With PBEsol, we obtain for Cs4CrTe4 (I-42m) (remark: doubtful) an electron effective mass of 1.64 m0.
With LDA, we obtain for Pb2ZnO2Cl2 (C2/m) an electron effective mass of 0.43 m0.